1. La2Ni4Ga3Al [P-4m2]: r2SCAN Fermi-level DOS projected onto La 5d orbitals (per eV per La atom) 0.82, Fermi-level DOS projected onto La 4f orbitals (per eV per La atom) 0.084, Fermi-level DOS projected onto Ni 3d orbitals (per eV per Ni atom) 0.58, Fermi-level DOS projected onto Ga 4s orbitals (per eV per Ga atom) 0.053, Fermi-level DOS projected onto Ga 4p orbitals (per eV per Ga atom) 0.62, Fermi-level DOS projected onto Al 3p orbitals (per eV per Al atom) 0.57